DFT results

1. surface reaction CH3CH(CH2)CH3* → CH3CH(CH)CH3* + H* on the Al-terminated γ-TiAl(110) surface: rev-vdW-DF2 (remark: not checked against measurements) ΔE_r (each adsorbed species calculated separately) -0.51 eV
2. O vacancy near the interface of Hf0.5Zr0.5O2/SiO2 on Si(001), 1.8 Å into the amorphous Hf0.5Zr0.5O2 from interface 3, the second interface of SiO2 with Hf0.5Zr0.5O2, at a site bonded to 1 Hf + 1 Si, Fermi level at the VBM of Si, against O2 molecules: HISS (remark: one site in one model; not checked against measurements) formation energy, charge state 0 5.72 eV